First-principles data

Cadmium replacing aluminum in trigonal GaAlAsSb (P3m1) (1 in 9) was studied in PW91 (remark: doubtful: it includes the strain energy of another functional's geometry), where its substitution energy equals 1.0 eV.